DFT results

1. Al3BP3As [Pmm2], -1% biaxial strain in the (001) plane: DFT (r2SCAN) longest center-to-vertex distance in the B coordination polyhedron 2.135 Å, strain along the (001) plane normal 0.781 %